Computed values

| compound | system | functional | remark | thermochemical threshold energy at 0 K [eV] |
|---|---|---|---|---|
| the gas-phase dissociative ionization e⁻ + SiMe3(iBu) → SiMe3⁺ + iBu + 2 e⁻ | - | PBE0-D3(BJ)//ωB97X-D3(BJ) | not checked against measurements | 9.84 |
| gas-phase dissociative ionization e⁻ + PhCF3 → C7H5F2 (SMILES F[C](F)c1ccccc1) + F⁺ + 2 e⁻ | parent molecule: trifluoromethylbenzene | PBE0-D3(BJ)//ωB97X-D3(BJ) | - | 22.28 |
| the gas-phase dissociative electron attachment e⁻ + InMe2(dmp) → InMe(dmp)⁻ + CH3 | dmp: 3-dimethylaminopropyl | ωB97M-V//ωB97X-D3(BJ) | not checked against measurements | 2.00 |
| EI fragmentation Pt(C$_2$H$_4$)(CO)$_3$ + e⁻ → [C$_2$H$_4$]⁺ + Pt(CO)$_3$ + 2e⁻ (gas phase) | - | r²SCAN-D4//ωB97X-D3(BJ) | not checked against measurements | 10.60 |
| gas-phase dissociative ionization e⁻ + StBu → (CH3)2CS + CH3⁺ + 2 e⁻ | parent molecule: tert-butanethiyl radical | CCSD(T)//ωB97X-D3(BJ) | not checked against measurements | 11.15 |
| the gas-phase dissociative ionization e⁻ + Ru(allyl)Br(CO) → Ru(allyl)Br + CO⁺ + 2 e⁻ | - | r²SCAN-D4//ωB97X-D3(BJ) | not checked against measurements | 16.20 |
| gas-phase dissociative ionization e⁻ + Ru(allyl)Cl(CO)3 → Ru(allyl)(CO)3 + Cl⁺ + 2 e⁻ | - | PBE0-D3(BJ)//ωB97X-D3(BJ) | not checked against measurements | 16.39 |
| the gas-phase dissociative ionization e⁻ + Ir(Me-amd)(CO)2 → Ir(Me-amd)(CO)⁺ + CO + 2 e⁻ | Me-amd: N,N'-dimethylacetamidinato | ωB97M-V//ωB97X-D3(BJ) | not checked against measurements | 9.41 |
| reaction IrFCl2(g) + e⁻ → IrCl2⁺(g) + F(g) + 2e⁻ | - | PBE0-D3(BJ)//ωB97X-D3(BJ) | not checked against measurements | 12.98 |
| AlH$_2$⁺ + H$_2$O + 2e⁻ channel in electron ionization of gas-phase AlH$_2$(OH$_2$) | - | r²SCAN-D4//ωB97X-D3(BJ) | not checked against measurements | 7.95 |
| the gas-phase ion-pair formation e⁻ + WF5(OH) → WF4(OH)⁺ + F⁻ + e⁻ | - | PBE0-D3(BJ)//ωB97X-D3(BJ) | not checked against measurements | 9.95 |
| dissociative electron capture by gaseous SeOF to give SeF⁻ and atomic oxygen | - | CCSD(T)//ωB97X-D3(BJ) | not checked against measurements | 2.10 |